Formula; Case; Method; Remark; Result
a-HfO2 (6.7 OH/nm²); "reaction O-[C3H9Si]* + Hf(NO3)4 → O-Hf(NO3)3* + [C3H9Si]NO3 at a full inhibitor layer of (dimethylamino)trimethylsilane (bound by SiMe3(NMe2) + H* → SiC3H9* + C2H7N; 2.5 per nm²), less one molecule per cell,, 1.19 nm² surface unit cell"; ωB97M-V//r²SCAN+rVV10; "not checked against measurements; one patch of a glass that a learned potential made"; "TS energy relative to separated reactants -0.34 eV; energy barrier with respect to the adsorbed state 2.08 eV; reaction energy with the products still adsorbed, referenced to the separated reactants -0.87 eV; overall reaction energy, separated reactants to separated products -0.24 eV"
clean tungsten (110) surface; "reaction [C4H9S]* + Ta(NtBu)(NMe2)3 → NMe2* + [C4H9S]Ta(NtBu)(NMe2)2 (Ta(NtBu)(NMe2)3 = (tert-butylimido)tris(dimethylamido)tantalum) at a full inhibitor layer of butanethiol (bound by BuSH → C4H9S* + ½ H2; 6.1 per nm²), 1.48 nm² surface unit cell"; r²SCAN+rVV10; "not checked against measurements; an inhibitor lifts off the surface, over an unknown barrier; from a constrained structure, not a true saddle"; "TS energy relative to separated reactants 8.93 eV; energy barrier with respect to the adsorbed state 9.53 eV"
clean copper (111) surface; "reaction AlEt3 → AlEt2* + Et* (AlEt3 = triethylaluminium) at a full inhibitor layer of butanethiol (bound by BuSH → C4H9S* + ½ H2; 6.1 per nm²), 1.48 nm² surface unit cell"; rev-vdW-DF2//r²SCAN+rVV10; "not checked against measurements; a higher saddle may lie on the way; a surface atom is drawn up, over an unknown barrier; an inhibitor lifts off the surface, over an unknown barrier; includes a rearrangement of the surface; the inhibitors move aside, over an unknown barrier; the top may be a constrained point on the way into the layer"; "TS energy relative to separated reactants 1.83 eV; E_TS(inhibited) − E_TS(uninhibited), each at its best site 2.69 eV"
bare Ru(0001); "reaction HfCl4 → HfCl4* (between the inhibitors) at a full inhibitor layer of (dimethylamino)dimethyl(octyl)silane (bound by SiMe2(nOct)(NMe2) → SiC12H28N* + ½ H2; 1.9 per nm²), 1.57 nm² cell"; rev-vdW-DF2//r²SCAN+rVV10; "not checked against measurements; the inhibitors move aside, over an unknown barrier; the top may be a constrained point on the way into the layer"; "TS energy relative to separated reactants -0.50 eV; energy barrier with respect to the adsorbed state 0.00 eV"